Computed values

When Au on the Mg site (AuMg) in MgO (magnesium oxide) (Fm-3m) (ground-state structure at each charge state q) is calculated with r2SCAN meta-GGA (remark: the spin is unsure; not checked against measurements), the donor level (+1/0) above E_v is 1.82 eV, the linear pressure coefficient of ε(+1/0) − E_VBM is 15 meV/GPa and the pressure coefficient of E_C − ε(+1/0) is 46 meV/GPa.